Simulation summary

| Crystal | Symmetry | Theory | ρ [g/cm³] | Energy above the lowest-energy combination of other phases [meV/atom] |
|---|---|---|---|---|
| La2GeBr2 | R-3m | r²SCAN+D4 | 4.98 | -10 |